Simulation summary

When the [YF<sub>6</sub>]³⁻ trianion in the aqueous phase (octahedral coordination, spin singlet) is calculated with ωB97M-V/SMD//B3LYP-D4 with no outer waters, the Y charge in Knizia's intrinsic atomic orbital scheme is 1.36 e and the average IAO charge per F ligand is -0.73 e.
When the gas-phase electron-impact dissociative ionization H<sub>2</sub>NCH<sub>2</sub>CH<sub>2</sub>NH<sub>2</sub> + e⁻ → NH<sub>2</sub>CH<sub>2</sub>CH<sub>2</sub>NH⁺ (rearranged) + H + 2e⁻ (parent molecule: ethylenediamine) is calculated with B2GP-PLYP-D3(BJ)//ωB97X-D3(BJ) (remark: this method's mean absolute error is over its lab check's limit), the thermodynamic threshold energy at 0 K is 9.14 eV.
We ran r2SCAN+rVV10 on an O atom (bonded to O and Si of the surface) of reacted atomic O (turned into HO2 (with OH from the slab, on Si)) on OH-terminated α-cristobalite SiO<sub>2</sub>(101) bearing 4.9 single Si–OH groups per square nanometer (adsorbate coverage of 0.61 per nm²) (remark: other products may be lower) and found that its d(O–O) to the surface is 1.46 Å, its r(O_ads–Si_surf) is 1.66 Å and its height above the topmost non-hydrogen atom of the adsorbate-free surface is 0.1 Å.
When an O atom (bonded to 3 In and 1 Zn; to 2 In and 2 Zn without the defect; 3.59 Å from the defect) at an O vacancy (charge +2; the missing O was bonded to 3 In and 1 Zn; nearest metals In at 2.1 Å, In at 2.2 Å, Zn at 2.4 Å, In at 2.8 Å and Zn at 3.5 Å) in a-InGaZnO (In:Ga:Zn = 1:1:2) is calculated with LAK on r2SCAN geometries (remark: such values missed their lab check; a learned potential made the glass; includes a lasting rearrangement of the glass), the ¹⁷O quadrupole coupling constant (C_Q) is 2.03 MHz.
When the gas-phase reaction SMe2 → SMe + Me is calculated with a collision-limit estimate on PBE0-D3(BJ) (remark: not checked against measurements), the upper-bound log10 k(p→∞) at 200 °C, with k in s⁻¹ is -14.8, the upper-bound log10 k(p→∞) at 300 °C, with k in s⁻¹ is -9.1 and the upper-bound log10 k(p→∞) at 400 °C, with k in s⁻¹ is -5.0.
When the gas-phase dissociative electron attachment e⁻ + SiF2ClI → SiF2I⁻ + Cl is calculated with ωB97M-V//ωB97X-D3(BJ) (remark: not checked against measurements), the thermodynamic threshold energy at 0 K is 1.83 eV.
When B20 RhGe in P2<sub>1</sub>3 (r2SCAN-relaxed structure) is calculated with r2SCAN + Boltzmann transport with a constant relaxation time (remark: this method missed its lab check on Hall coefficients for a constant mean free path; the mean Hall coefficient's sign depends on the scattering that is assumed), the 295 K ordinary Hall coeff. (low field, − for electrons, + for holes) is 13.8 ×10⁻¹⁰ m³/C.
When a full inhibitor layer of iodoethane (bound by EtI + H* → C2H5* + HI) on a-Si<sub>3</sub>N<sub>4</sub> with an areal density of 4.3 per nm² for NH<sub>2</sub> and 4.3 per nm² for NH (lateral cell area 1.16 nm², 5.2 molecules per square nanometre) is calculated with r2SCAN+rVV10 (remark: one patch of a glass that a learned potential made; the full layer is unfavourable at 200 °C and 100 Pa; the slab has a lower form; this layer may not form), the diameter of the largest hole left once the weakest-bound molecule is removed is 3.1 Å, the A<sub>vdW</sub>/A<sub>surface</sub>, with A<sub>vdW</sub> the area covered by the molecules' van der Waals spheres is 0.79, the largest opening diameter is 2.7 Å and the mean height of the topmost atoms of the molecules above the surface is 2.8 Å.
We ran DFT-r2SCAN on an O atom (bonded to 3 Ga; 3.48 Å from the defect) at an O vacancy (charge +2; the missing O was bonded to 3 Ga; nearest metals Ga at 2.2 Å, Ga at 2.3 Å, Ga at 2.7 Å, Ga at 3.3 Å and Ga at 3.8 Å) in Ga<sub>2</sub>O<sub>3</sub> with an amorphous structure (remark: such values missed their lab check; a learned potential made the glass) and found that its ¹⁷O quadrupole coupling constant (C_Q) is 5.08 MHz and its η (EFG) is 0.29.
We ran CCSD(T)//ωB97X-D3(BJ) on the gas-phase dissociation BMe2(OH) → BMe2 + OH (remark: not checked against measurements) and found that its bond dissociation energy at 0 K is 6.39 eV.
When SiH<sub>2</sub>F<sub>2</sub>* → SiHF<sub>2</sub>* + H* on the Mo/Si-terminated (110) surface of tetragonal MoSi<sub>2</sub> is calculated with rev-vdW-DF2 (remark: this method missed its lab check; it probably has a faster way to split), the activation energy from the adsorbed reactant is 0.05 eV and the transition-state energy referenced to the vapor-phase reactant is -1.21 eV.
We ran B2GP-PLYP-D3(BJ)//ωB97X-D3(BJ) on the gas-phase dissociation SiMe → Si + CH3 (remark: not checked against measurements) and found that its bond dissociation energy at 0 K is 2.89 eV.
When the reaction O-H* + HfCl4 → O-HfCl3* + HCl on amorphous Si<sub>2</sub>N<sub>2</sub>O (1.7 NH<sub>2</sub>/nm², 3.4 OH/nm², 3.4 NH/nm²) (surface cell area 1.18 nm², p = 10 Pa) is calculated with transition-state theory on ωB97M-V//r2SCAN+rVV10 (remark: r2SCAN+rVV10 missed its lab check on sticking probabilities; its edge-sharing tetrahedra may be unusually reactive; one patch of a glass that a learned potential made; the adsorbed by-product has given its proton to another atom; the saddle may be that of another motion; the slab has a lower form), the common logarithm of the rate coefficient for the reverse process (per second) at 250 °C is 10.9.
When a substitutional boron impurity at the oxygen site in cuprite (Cu<sub>2</sub>O) is calculated with DFT-HSE06 (remark: spin-orbit coupling matters here, and is left out), the ε(+1/0) − E<sub>v</sub> is 0.86 eV, the E<sub>c</sub> − ε(+1/0) is 1.17 eV, the ε(0/-1) − E<sub>v</sub> is 1.30 eV and the E<sub>c</sub> − ε(0/-1) is 0.73 eV.
When the reaction Sc* + 3 F* + 3 HCl(g) → Sc vacancy + ScCl3(g) + 3 HF(g) at a top Sc atom (originally bonded to 6 F) on hexacoordinate site on the (100) face of ScF<sub>3</sub> (periodic surface cell, 1.62 nm² in area) is calculated with RPBE//r2SCAN+rVV10 (remark: r2SCAN+rVV10 missed its lab check on which materials etch; includes a rearrangement of the surface; the vacancy's form may be peculiar to r2SCAN+rVV10), the overall reaction energy, normalised to the number of atoms removed is 4.70 eV.
We ran HSE06 on r2SCAN geometries on an O atom (bonded to 1 In, 1 Ga and 1 Zn; to 2 In, 1 Ga and 1 Zn without the defect; 2.76 Å from the defect) at interstitial H (charge -1; as H on metal; nearest metals In at 1.8 Å, Zn at 2.0 Å, In at 2.8 Å, In at 2.9 Å and Ga at 2.9 Å) in a-InGaZnO (In:Ga:Zn = 2:1:1) (remark: such values missed their lab check; a learned potential made the glass; usually not the lowest form at this charge) and found that its ¹⁷O quadrupole coupling constant (C_Q) is -4.36 MHz.
We ran detailed balance with unit sticking on rev-vdW-DF2 on SiH<sub>4</sub>* on Co/Si-terminated CoSi(100) (remark: this method missed its lab check on binding energies) and found that its log10 of the desorption rate constant in s⁻¹ at 200 °C is 4.8, its log10 of the desorption rate constant in s⁻¹ at 300 °C is 6.7 and its log10 of the desorption rate constant in s⁻¹ at 400 °C is 8.0.
We ran binary-encounter-Bethe (BEB) theory on Hartree-Fock orbitals with an ωB97M-V threshold on gaseous SiCl(OMe) (name: chloro(methoxo)silicon) (remark: not checked against measurements) and found that its total electron ionization cross section at 10 eV is 0.0392 Å², its total electron ionization cross section at 12 eV is 0.423 Å², its total electron ionization cross section at 15 eV is 1.50 Å², its total electron ionization cross section at 20 eV is 3.72 Å², its total electron ionization cross section at 30 eV is 7.00 Å² and its total electron ionization cross section at 50 eV is 9.66 Å².
When CH<sub>2</sub>C(O)CHCCH on the Sc/Si-terminated ScSi(010) surface (c < a < b setting) is calculated with optB88-vdW//rev-vdW-DF2 (remark: the same calculation in rev-vdW-DF2 missed its lab check), the E<sub>f</sub> [CH<sub>4</sub>(g)/H<sub>2</sub>O(g)/H<sub>2</sub>(g) reference] is 4.22 eV.
When the reaction ZrCl<sub>4</sub>(PH<sub>3</sub>)⁺(g) → ZrCl<sub>4</sub>⁺(g) + PH<sub>3</sub>(g) is calculated with ωB97M-V//ωB97X-D3(BJ) (remark: not checked against measurements), the dissociation energy (T = 0 K) is 1.98 eV.
We ran one-shot HSE06 on r2SCAN+rVV10 orbitals and geometries on a free-standing (110) slab of polar orthorhombic (Pca21) Hf<sub>0.5</sub>Zr<sub>0.5</sub>O<sub>2</sub> with 8 cation layers (polar axis: c, cation order: alternating Hf/Zr planes, biaxial strain: -3%, adsorbates: none) (remark: not checked against measurements) and found that its bulk energy change from the unstrained monoclinic (P21/c) phase to the parent crystal at the slab's strain is 156.3 meV per cation.
When the gas-phase reaction SiH3(OtBu) → SiH3(OH) + Me2C=CH2 is calculated with CCSD(T)//PBE0-D3(BJ) (remark: not checked against measurements), the molar enthalpy of reaction, Δ_rH_m, at 298 K is 58.1 kJ/mol.
We ran r2SCAN+rVV10 on an M-phase (P21/c) HfO<sub>2</sub> (-101) film with 8 layers of metal ions and vacuum on both sides (1 NH<sub>3</sub> adsorbed on each surface per 35 Å² cell) (remark: not checked against measurements) and found that its surface stress f along the 5.18 Å cell axis (f > 0 for tension) is -0.62 N/m, its in-plane surface stress normal to the 5.18 Å lattice vector (positive = tensile) is 3.31 N/m and its abs. shear surface stress (along the 5.18 Å cell axis) is 0.68 N/m.
We ran ωB97M-V/SMD//B3LYP-D4 with no outer waters on the aqueous conversion of [CeCl(OH)(H2O)6]²⁺ (dodecahedral, singlet) to [CeCl(OH)(H2O)5]²⁺ (capped trigonal prismatic, singlet) (atom balance closed with H2O(liq)) (remark: not checked against measurements) and found that its ΔG°(25 °C) is 7.4 kJ/mol.
When the reaction HCOOH* + O* → HCOO* + OH* on Mo(111) is calculated with r2SCAN+rVV10//rev-vdW-DF2 (remark: the same calculation in rev-vdW-DF2 missed its lab check), the E<sub>TS</sub> − E<sub>IS</sub>, with the reactants adsorbed separately as the initial state is 0.03 eV.
We ran transition-state theory on optB88-vdW//r2SCAN+rVV10 on the reaction Mo(cht)(CO)3 → Mo(cht)(CO)2* + CO (Mo(cht)(CO)3 = tricarbonyl(cycloheptatriene)molybdenum) at a full inhibitor layer of acetylacetone (enol) (bound by Hacac + OH* → C5H7O2* + H2O; 3.6 per nm²), less one molecule per cell, on amorphous Al<sub>2</sub>O<sub>3</sub> film surface with an areal OH density of 7.2/nm² (surface cell area 1.11 nm², p = 10 Pa) (remark: not checked against measurements; a lower path may exist; an unconfirmed saddle; one patch of a glass that a learned potential made; the slab has a lower form; with estimated vibrations) and found that its base-10 logarithm of the per-site net rate in s⁻¹ at 150 °C, assuming no competing reactions is -25.7, its base-10 logarithm of the per-site net rate in s⁻¹ at 250 °C, assuming no competing reactions is -21.2 and its base-10 logarithm of the per-site net rate in s⁻¹ at 350 °C, assuming no competing reactions is -18.1.
We ran ωB97M-V//ωB97X-D3(BJ) on gaseous TiCl3(NHMe) (name: trichloro(methylamido)titanium) and found that its anion energy change on optimisation from the neutral molecule's geometry is -0.53 eV.
When 2H-WSe<sub>2</sub> (P63/mmc) substitutionally doped with niobium to 5.0×10²⁰ cm⁻³ (3.12% of the tungsten sites) (non-SOC calculation, bulk layered phase, ordered array of charge-neutral dopants, undoped lattice constants from r2SCAN+rVV10) is calculated with LAK on r2SCAN+rVV10 geometries (remark: not checked against measurements), the valence-band shift ΔE<sub>v</sub> relative to the undoped crystal, aligned at the host cores is 0.059 eV, the unfolded spectral weight of the valence band maximum is 97 %, the Nb character of the VBM is 3.5 %, the conduction-band shift ΔE<sub>c</sub> relative to the undoped crystal, aligned at the host cores is 0.025 eV, the band-unfolding weight of the CBM state is 99 % and the Nb contribution to the conduction band minimum is 1.0 %.
When an O atom (neighbours Ga at 1.82 Å (which has 4 O), Ga at 1.85 Å (4 O), Ga at 1.95 Å (5 O)) in amorphous Ga-Zn oxide (Ga:Zn = 5:1) (defect-free, quenched sample 1) is calculated with DFT-r2SCAN (remark: not checked against measurements; a learned potential made the glass), the initial-state O 1s core-level shift (CLS) from the mean O binding energy in the defect-free film is 0.57 eV.
We ran DFT-HSE06 on the NH-decorated oxygen vacancy close to the a-SiO<sub>2</sub>/a-InGaZnO<sub>4</sub> interface in model 2 (3.2 Å into the a-InGaZnO<sub>4</sub> from interface 1) (remark: one site in one model; the passivant doesn't stay bonded at the defect; not checked against measurements) and found that its NH binding energy (positive = bound) vs. the free radical, charge state 0 before and after is 5.21 eV and its BE w.r.t. free NH radical (E<sub>F</sub> at amorphous InGaZnO<sub>4</sub> CB minimum, positive = bound) is 5.21 eV.
When aluminum diffusing by the vacancy mechanism in Mo<sub>2</sub>C in Pbcn (on the Mo site, paired with a V_Mo, axes a < c < b) is calculated with HSE06 on r2SCAN geometries (remark: not checked against measurements; a hybrid on so coarse a k-mesh is unreliable in a metal; activation energies built on it missed their lab check), the activation energy for migration in the [101] direction is 2.70 eV.
When an I atom (bonded to Si; one of 2 alike) of intact adsorbed SiI4 on bare RuAl(110) surface (adsorbate coverage of 1.00 per nm²) is calculated with r2SCAN+rVV10 (remark: at best metastable, as a reacted form is lower), the r(I-Si) is 2.53 Å and the height above the topmost non-hydrogen atom of the adsorbate-free surface is 4.2 Å.